DFT results

[DFT (r2SCAN)] Ca5AuIn4 (P4/mmm): CIELAB lightness = 81, CIELAB red-green coordinate a* = 6, b* = 4, C*ab = 8
[DFT (r2SCAN)] BaAu4As3 (P4/mmm): CIELAB lightness = 78, CIELAB red-green coordinate a* = -3, b* = 0.00, C*ab = 3
[DFT (r2SCAN)] Ca6PdIn5 (Immm): CIELAB lightness = 79, CIELAB red-green coordinate a* = 3, b* = 3, C*ab = 4
[DFT (r2SCAN)] SrPd4Si4 (P42/nmc): CIELAB lightness = 79, CIELAB red-green coordinate a* = -2, b* = 4, C*ab = 5
[DFT (r2SCAN)] MgTi4GaN2 (P-6m2): CIELAB lightness = 76, CIELAB red-green coordinate a* = -5, b* = 3, C*ab = 5
[DFT (r2SCAN)] Ca4PtAg3 (P4/mmm): CIELAB lightness = 87, CIELAB red-green coordinate a* = -3, b* = 15, C*ab = 15
[DFT (r2SCAN)] BaPd2Ga3 (Cmcm): CIELAB lightness = 80, CIELAB red-green coordinate a* = -2, b* = 6, C*ab = 7
[DFT (r2SCAN)] Sr5Mg4Ga (P4/mmm): CIELAB lightness = 82, CIELAB red-green coordinate a* = -6, b* = 3, C*ab = 7
[DFT (r2SCAN)] ScZrRuCu (P4mm): CIELAB lightness = 76, CIELAB red-green coordinate a* = -2, b* = 4, C*ab = 4
[DFT (r2SCAN)] Pt2Te (P63/mmc): CIELAB lightness = 83, CIELAB red-green coordinate a* = 2, b* = 7, C*ab = 7
[DFT (r2SCAN)] Na2Pd3In (R-3m): CIELAB lightness = 80, CIELAB red-green coordinate a* = 1, b* = 0.00, C*ab = 1
[DFT (r2SCAN)] Hf3TiRh4 (P4/mmm): CIELAB lightness = 69, CIELAB red-green coordinate a* = 9, b* = 2, C*ab = 10
[DFT (r2SCAN)] TiSi (Cmcm): CIELAB lightness = 75, CIELAB red-green coordinate a* = 0.00, b* = 2, C*ab = 2
[DFT (r2SCAN)] Mg5Ga6 (Cmmm): CIELAB lightness = 83, CIELAB red-green coordinate a* = 5, b* = -3, C*ab = 5
[DFT (r2SCAN)] CaAg2Au4Ge (R-3m): CIELAB lightness = 86, CIELAB red-green coordinate a* = 3, b* = -2, C*ab = 4
[DFT (r2SCAN)] UIrSi3 (I4mm): CIELAB lightness = 76, CIELAB red-green coordinate a* = 0.00, b* = 0.00, C*ab = 0.00